With scalar-relativistic r²SCAN, we obtain for the Cl + Te system (two neutral atoms in free space) (unrestricted formalism, lowest electronic state obtained) a net number of unpaired electrons at 0.25 Å of 1, a net number of unpaired electrons at 0.3 Å of 3, a net number of unpaired electrons at 0.35 Å of 1, a net number of unpaired electrons at 0.4 Å of 1, a net number of unpaired electrons at 0.45 Å of 1 and a net number of unpaired electrons at 0.5 Å of 3.
With DD-RSH-CAM, we obtain for the Mo interstitial in alpha-arsenic selenide (remark: a lower state may be missing; this method missed its lab check) a highest thermodynamically stable charge state of 3 e and a minimum stable charge state of -2 e.
Calculations on a Ga atom (bonded to 5 O; to 4 O without the defect; 3.18 Å from the defect) at an O vacancy holding one H (charge -1; as H on metal; the missing O was bonded to 4 Ga; nearest metals Ga at 1.9 Å, Ga at 2.1 Å, Ga at 2.2 Å, Ga at 2.3 Å and Ga at 3.2 Å) in amorphous Ga2O3 with HSE06 on r²SCAN geometries (remark: such values missed their lab check; a learned potential made the glass; metals trap two of the electrons, and in HSE06 such forms are almost never as stable as charge +1) yield a NQCC C_Q for Ga-71 of -18.7 MHz.
With r2SCAN, we obtain for an O atom (bonded to 2 Ga and 1 Zn; 3.52 Å from the defect) at interstitial H (charge -1; as a hydroxyl; nearest metals Ga at 2.3 Å, Zn at 2.4 Å, Ga at 2.5 Å, Ga at 2.6 Å and Ga at 2.7 Å) in amorphous ternary oxide containing gallium and zinc in a mole ratio of 5 to 1 (remark: not checked against measurements; a learned potential made the glass; metals trap two of the electrons, and in HSE06 such forms are almost never as stable as charge +1; includes a lasting rearrangement of the glass; without the cell's charged background, about 0.2 eV higher per unit of positive charge; with the core hole its sign may differ) an initial-state chemical shift of the O 1s binding energy from its mean in the defect-free film of 0.01 eV and a ΔE$_B$(O 1s, initial state) with respect to the same site in the defect-free cell of -0.17 eV.
Calculations on (0001)-oriented wurtzite GaN between shorted (110)-oriented molybdenum electrodes (film: 8 cation layers, single domain, electrodes: BCC Mo strained to film, interfaces: abrupt) with PBEsol on r²SCAN+rVV10 geometries (remark: not checked against measurements; a band edge is near the Fermi level in r2SCAN+rVV10, so carriers may spill into the film) yield an E$_z$ in the film (+z along the out-of-plane polarization) of 5.8 MV/cm.
Calculations on interstitial N at the coincidence interface of B20 CoSi(001) with Ti(0001) (one solute atom per 1.15 nm², matched at 6:15 surface cells, rotated by 0°, Ti strained by 3.4% and -0.5%) with PBEsol (remark: the same calculation in r2SCAN missed its lab check; an idealized interface, with no sites tried inside the Ti; the partner has distorted; the interface was relaxed in a higher electronic state; the conductor would break within itself first) yield a change in ideal work of separation per segregant atom, Rice-Wang thermodynamic model, segregant on the Ti fracture surface (negative if embrittling) of -0.69 eV.
Calculations on gaseous CHFBr2⁺ (doublet, rearranged, cation of: dibromofluoromethane) with ωB97X-D3(BJ) yield a C–H interatomic distance of 1.088 Å, a C–F interatomic distance of 1.303 Å and a shortest d(C–Br) of 1.939 Å.
Calculations on atomic Cl adsorbed on Al/Sc-terminated Al3Sc(111) with detailed balance with unit sticking on optB88-vdW//rev-vdW-DF2 (remark: the same calculation in rev-vdW-DF2 missed its lab check on binding energies) yield a log10 of the desorption rate constant in s⁻¹ at 200 °C of -28.3, a log10 of the desorption rate constant in s⁻¹ at 300 °C of -20.9 and a log10 of the desorption rate constant in s⁻¹ at 400 °C of -15.8.